r2SCAN+rVV10 run on TlBO3 (space group C2/c) finished: theoretical density = 8.09 g/cm^3, formation energy ΔEcp relative to the most competing phases = 69 meV atom⁻¹, cohesive energy (E_coh) = 5.13 eV per atom